DFT results

ordered W₀.₂₅Mo₀.₇₅S₂ [Imm2, #44]
functional: vdW-DF-C09
harmonic mean of the directional hole effective masses: 0.691 m0

Cu8O3S [P-42m], +2% uniaxial strain along [110]
functional: PBE
harmonic mean of the directional hole effective masses: 0.338 m0

ordered WS₁.₅Se₀.₅, 2D form, isotropic in-plane strain of +2%
functional: PW91
harmonic mean of the directional hole effective masses: 1.884 m0

KInF₄ [I-4m2, #119]
functional: LDA
remark: doubtful
harmonic mean of the directional hole effective masses: 3.968 m0

Li₂H₂SeO₅ [P2₁, #4], -2.4% strain along [001], no Poisson relaxation
functional: PBEsol
remark: doubtful
harmonic mean of the directional hole effective masses: 5.931 m0

ordered Mg₀.₅Cd₀.₅Te [P3m1, #156]
functional: LDA
harmonic mean of the directional hole effective masses: 0.274 m0

SnGeSiN₄ [Pm, #6], (100) biaxial strain, ε = -1.2%
functional: PBEsol
remark: doubtful
harmonic mean of the directional hole effective masses: 3.590 m0

Pb₂SnTiO₆ [P4/mmm, #123], pressurized to 6 GPa
functional: PBE
harmonic mean of the directional hole effective masses: 0.451 m0

LiPN₂ [I-42d, #122], (001) biaxial strain, ε = -1%
functional: PBE
harmonic mean of the directional hole effective masses: 1.341 m0
strain energy per atom: 0.982 meV atom⁻¹
mean in-plane stress (negative in compression): -1.598 GPa

ordered BaTi₀.₅Zr₀.₅O₃ [P4/mmm, #123]
functional: PBEsol
remark: doubtful
harmonic mean of the directional hole effective masses: 1.276 m0

BiSbSeTe₂, 2D form, uniaxial strain ε_xx = -1.5%, x ∥ shortest lattice vector
functional: PBEsol
remark: doubtful
harmonic mean of the directional hole effective masses: 0.317 m0

GeSiO4 [Cmmm], +1% biaxial strain in the (001) plane
functional: PBEsol
harmonic mean of the directional hole effective masses: 1.288 m0
strain energy per atom: 1.993 meV atom⁻¹
mean in-plane stress (negative in compression): 4.139 GPa

Sc4InN5 [R-3m], +2% biaxial strain in the (0001) plane
functional: r2SCAN
harmonic mean of the directional hole effective masses: 0.621 m0
strain energy per atom: 12.62 meV atom⁻¹
mean in-plane stress (negative in compression): 8.859 GPa

Ta₂O₅ [Pmm2, #25], +3% strain along [010], no Poisson relaxation
functional: optB88-vdW
harmonic mean of the directional hole effective masses: 1.822 m0

Rb₂CuSbCl₆ [Fm-3m, #225]
functional: rSCAN
harmonic mean of the directional hole effective masses: 0.408 m0

Li2SrSnS4 [I-42m]
functional: r2SCAN
harmonic mean of the directional hole effective masses: 0.876 m0

ordered AlP₀.₂₅As₀.₇₅ [Pmm2, #25], (001) biaxial strain, ε = -0.8%
functional: PBEsol
remark: doubtful
harmonic mean of the directional hole effective masses: 0.261 m0

Y₂O₃ [R-3c, #167], (0001) biaxial strain, ε = -0.75%
functional: PBE
remark: doubtful
harmonic mean of the directional hole effective masses: 1.990 m0

ordered WS₀.₇₅Se₁.₂₅ [P3m1, #156], uniaxial strain ∥ [0001]: +1.5%
functional: rev-vdW-DF2
harmonic mean of the directional hole effective masses: 0.946 m0
strain energy per atom: 0.498 meV atom⁻¹
σ_uniaxial (tensile > 0): 0.654 GPa

ordered LuIn₀.₅Ga₀.₅O₃ [P-6m2, #187]
functional: rSCAN
harmonic mean of the directional hole effective masses: 1.208 m0

Sc3GaAlN5 [Cm]
functional: PBEsol
harmonic mean of the directional hole effective masses: 0.455 m0
Hill-averaged shear modulus G_H: 139.3 GPa
Hill-averaged Young's modulus: 343.6 GPa
Poisson's ratio ν_H in the Hill approximation: 0.233
polycrystalline P-wave velocity: 9.072 km/s

Zn₃SeTe₂ [P3m1, #156], (0001) biaxial strain, ε = +1%
functional: r2SCAN
harmonic mean of the directional hole effective masses: 0.299 m0
strain energy per atom: 1.675 meV atom⁻¹
mean in-plane stress (negative in compression): 1.070 GPa

Cd3ZnS2Se2 [R3m], +3% biaxial strain in the (11-20) plane, other dimensions held
functional: PBEsol
harmonic mean of the directional hole effective masses: 0.167 m0
strain energy per atom: 16.48 meV atom⁻¹
mean in-plane stress (negative in compression): 3.550 GPa

LaY₃O₆ [Cm, #8], +1.6% strain along [001], no Poisson relaxation
functional: PBEsol
remark: doubtful
harmonic mean of the directional hole effective masses: 1.058 m0